Computed values

1. monoclinic Ge2 Hf1 Nb1 Ni1 in No. 12: r2SCAN meta-GGA lattice constant a 9.647 Å, lattice constant b 3.898 Å, lattice constant c 9.458 Å
2. cubic Ba6 Hf1 O8 in No. 225: HSE06 hybrid DFT lattice constant a 10.73 Å, density 6.082 g/cm³, mean distance to the nearest neighbour 2.426 Å, mean distance from Ba to its 6 nearest neighbours 2.719 Å